First-principles data

1. Sc$_{7}$In$_{8}$TiSe$_{16}$(001) slab (space group C2/m, #12): r2SCAN γ$_{surf}$ 0.1 J/m²
2. NbBe$_{4}$(110) slab (space group I4/mmm, #139): r2SCAN γ$_{surf}$ 2.9 J/m²
3. BiNi$_{2}$InO$_{6}$(10$\bar{1}$7) slab (space group R3, #146): r2SCAN γ$_{surf}$ 1.2 J/m²
4. Ag$_{2}$CdGeTeSe$_{3}$(100) slab (space group P1, #1): r2SCAN+rVV10 γ$_{surf}$ 0.4 J/m²
5. ScNi$_{6}$Ge$_{4}$(10$\bar{1}$1) slab (space group R$\bar{3}$m, #166): r2SCAN γ$_{surf}$ 1.4 J/m²
6. Hf$_{4}$Se(101) slab (space group I$\bar{4}$2d, #122): r2SCAN γ$_{surf}$ 1.4 J/m²
7. Zr$_{6}$Cu$_{7}$Zn$_{16}$(331) slab (space group Fm$\bar{3}$m, #225): r2SCAN γ$_{surf}$ 1.7 J/m²
8. WMn$_{3}$B$_{4}$(011) slab (space group Pm, #6): r2SCAN γ$_{surf}$ 2.9 J/m²
9. 1H-CaAlSi(11$\bar{2}$2) slab: r2SCAN γ$_{surf}$ 0.9 J/m²
10. Nd$_{5}$Ni$_{2}$Sb(112) slab (space group I4/mcm, #140), non-spin-polarized: r2SCAN γ$_{surf}$ 0.9 J/m²
11. ordered inverse spinel Mn$_{2}$TiO$_{4}$(103) slab: r2SCAN+U (remark: may be polar) γ$_{surf}$ 1.2 J/m²
12. NaPaO$_{3}$(101) slab (space group Pnma, #62): r2SCAN+rVV10 γ$_{surf}$ 1.2 J/m²
13. Si2BAs (space group I-42d), (102) surface: r2SCAN+rVV10 γ$_{surf}$ 1.8 J/m²
14. CuAuSn(112) slab (space group I4/mmm, #139): r2SCAN γ$_{surf}$ 0.8 J/m²
15. Li$_{2}$NiGa(111) slab (space group F$\bar{4}$3m, #216), non-spin-polarized: r2SCAN γ$_{surf}$ 0.8 J/m²
16. NaSr$_{2}$Ga$_{7}$(010) slab (space group C222, #21): r2SCAN γ$_{surf}$ 0.6 J/m²
17. WMo$_{7}$F$_{48}$(100) slab (space group Im$\bar{3}$m, #229): r2SCAN+rVV10 γ$_{surf}$ 0.0 J/m²
18. CaMg$_{11}$Al(11$\bar{1}$) slab (space group C2/m, #12): r2SCAN γ$_{surf}$ 0.8 J/m²
19. Sr$_{2}$MnZn$_{2}$As$_{2}$O$_{2}$(105) slab (space group I4/mmm, #139): r2SCAN γ$_{surf}$ 0.7 J/m²
20. Mo$_{3}$Al$_{2}$N(111) slab (space group P4$_{1}$32, #213): r2SCAN γ$_{surf}$ 2.0 J/m²
21. La$_{7}$Ta$_{8}$SbO$_{8}$N$_{16}$(100) slab (space group P1, #1): r2SCAN γ$_{surf}$ 1.4 J/m²
22. Zr$_{4}$CuAl(310) slab (space group I422, #97): r2SCAN γ$_{surf}$ 1.9 J/m²
23. cubic carnegieite NaAlSiO$_{4}$(111) slab: r2SCAN+rVV10 (remark: may be polar) γ$_{surf}$ 1.5 J/m²
24. Mn3Ru2Si3 (space group P63/mcm), (10-12) surface: r2SCAN (remark: perhaps lowered by a distortion) γ$_{surf}$ 1.4 J/m²
25. Zr$_{4}$RuPd(321) slab (space group I422, #97): r2SCAN γ$_{surf}$ 1.8 J/m²
26. CuCd$_{2}$GaTe$_{4}$(110) slab (space group I$\bar{4}$2m, #121): r2SCAN γ$_{surf}$ 0.3 J/m²
27. MnAuSn(210) slab (space group F$\bar{4}$3m, #216): r2SCAN γ$_{surf}$ 1.1 J/m²
28. Sc$_{5}$GeTe$_{4}$(31$\bar{2}$) slab (space group C2/m, #12): r2SCAN γ$_{surf}$ 0.5 J/m²
29. K2Zn3Se4 (space group Ibam), (001) surface: r2SCAN+rVV10 (remark: may be polar) γ$_{surf}$ 1.0 J/m²
30. PbCu$_{2}$S$_{2}$(103) slab (space group Pnma, #62): r2SCAN+rVV10 γ$_{surf}$ 0.6 J/m²
31. PmAg$_{3}$Te$_{3}$(11$\bar{2}$3) slab (space group R$\bar{3}$, #148): r2SCAN+rVV10 γ$_{surf}$ 0.4 J/m²
32. CO2 (space group R-3c), (10-14) surface: r2SCAN γ$_{surf}$ 0.1 J/m²